Simulation summary

formula  symmetry  system  theory  remark  result
Co3FeNi  No. 160  -  r2SCAN+rVV10  -  electronic density of states near the Fermi level (within about 0.2 eV) 0.794 states/eV per atom; spin polarization near the Fermi level -67.22 %; maximum atom-resolved spin moment 2.827 Bohr magnetons
Li2Na2OTe  No. 160  -  PBEsol  -  conduction-band effective mass 0.26 m0
HgMnSSe  No. 160  -  LDA  not the ground state  ⟨v_F⟩ 2.475 10⁵ m/s; spin polarization near the Fermi level -33.04 %; maximum atom-resolved spin moment 4.036 Bohr magnetons
MgO3Zn2  No. 36  -  PBE  -  lattice parameter a 3.300 Å; b 17.05 Å; lattice parameter c 5.258 Å; density 4.561 g/cm³; ⟨d_NN⟩ 1.993 Å; minimum first-shell distance around O 1.980 Å
AgAlCd2Te4  No. 38  -  r2SCAN  -  conduction-band effective mass 0.11 m0
GeS2Se2Sn  No. 6  +1.6% uniaxial strain along [001]  LDA  -  V/N 22 Å³/atom
MgHfSi2O7  C2  +2.4% biaxial strain in the (010) plane  PBEsol  -  computed minimum direct energy gap 4.793 eV
Ge3Si3N8  R3  -0.75% uniaxial strain along [0001]  PBEsol  -  conduction-band effective mass 0.37 m0
trigonal Se  P3221  -1.2% biaxial strain in the (0001) plane  PBE+D3(BJ)  -  out-of-plane strain ε_⊥ for the (0001) orientation 0.666 %
Ge3Si11  No. 44  -1.5% uniaxial strain along [100]  PBEsol  -  lattice parameter a 3.818 Å; b 3.879 Å; lattice parameter c 38.52 Å; density 3.067 g/cm³; ⟨d_NN⟩ 2.357 Å; minimum first-shell distance around Si 2.345 Å
P2W  No. 139  -  LDA+SOC  -  electronic density of states near the Fermi level (within about 0.2 eV) 0.556 states/eV per atom; ⟨v_F⟩ 6.620 10⁵ m/s
KLaO6Ru2  No. 121  -  MACE-MPA-0 (machine-learned potential)  without LO-TO splitting  ω_max(Γ) 578 cm-1